Calculated properties

La2Co2Zn2C in C2/m
functional: r2SCAN meta-GGA
magnetization M: 0.0 μB per atom

Ca2CoIr3Ga4 in P-4m2
functional: r2SCAN meta-GGA
magnetization M: 0.0 μB per atom

Fe2CoPt2 in C2/m
functional: r2SCAN meta-GGA
magnetization M: 1.8 μB per atom

PdPt4 in Immm
functional: r2SCAN meta-GGA
magnetization M: 0.3 μB per atom

Sr2CuTe2F2 in P-4m2
functional: r2SCAN meta-GGA
magnetization M: 0.0 μB per atom

MnRuIrGa in F-43m
functional: r2SCAN meta-GGA
magnetization M: 0.0 μB per atom

Y5Al2Bi2 in Cmce
functional: r2SCAN+rVV10
magnetization M: 0.1 μB per atom

RhPt9Cu2 in P4/mmm
functional: r2SCAN meta-GGA
magnetization M: 0.0 μB per atom

Zr3(AsO4)4(O2)2 in P-1
functional: r2SCAN meta-GGA
magnetization M: 0.0 μB per atom

Ca2Co2Ni15 in R-3m
functional: r2SCAN meta-GGA
magnetization M: 0.7 μB per atom

Sc12InAl3 in P4/mmm
functional: r2SCAN meta-GGA
magnetization M: 0.4 μB per atom

HfTiZnAl in P4mm
functional: r2SCAN meta-GGA
magnetization M: 0.3 μB per atom